First-principles data

Task: estimate the r2SCAN+rVV10 result for a c-HfO2 (111) slab in vacuum (Fm-3m, 5 cation layers) (at +3% biaxial strain, bare, held to its symmetry) (remark: not checked against measurements; keeps its phase only while its symmetry is held; the k-mesh can miss a band edge).
Answer: mean IE of the two faces 6.92 eV, mean of the top- and bottom-surface EAs 2.51 eV and theoretical band-gap energy (counting any surface states) 4.41 eV

Q: What does r2SCAN+rVV10//rev-vdW-DF2 give for the (111) surface of TiSi in Pnma (outer planes as cut: Ti/Si/Si/Ti at depths of 0.0/0.6/1.0/1.6 Å, axes: 6.5 × 3.6 × 5.0 Å) (remark: not checked against measurements)?
A: The E_vac − EF is 3.54 eV.